compound & symmetry & theory & remark & result \\
\hline
MgS3Sr2 & P-3m1, #164 & LMBJ & - & harmonic average of the effective mass of holes over crystal directions 0.689 m_0 \\
Al3As5B2 & Imm2, #44 & TM & - & harmonic average of the effective mass of holes over crystal directions 0.236 m_0 \\
AuCu2Se4V & P-42m, #111 & r2SCAN & - & harmonic average of the effective mass of holes over crystal directions 0.512 m_0 \\
Au2CaF8 & C2/m, #12 & r2SCAN+rVV10 & doubtful & harmonic average of the effective mass of holes over crystal directions 4.754 m_0 \\
HfPtS6Zr & Cm, #8 & rVV10 & - & harmonic average of the effective mass of holes over crystal directions 0.932 m_0 \\
O4SbSc & I4_1/a, #88 & r2SCAN & doubtful & harmonic average of the effective mass of holes over crystal directions 2.826 m_0 \\
AuKO & I4/mmm, #139 & PBEsol & - & harmonic average of the effective mass of holes over crystal directions 3.392 m_0; isotropic shear modulus μ (Hill approximation) 15.21 GPa; Hill Young's modulus EH 39.61 GPa; single-crystal elastic constant C11 64.94 GPa; single-crystal elastic constant C12 28.58 GPa \\
Au2Ga2SSe3 & C2 & PBEsol & - & harmonic average of the effective mass of holes over crystal directions 0.209 m_0 \\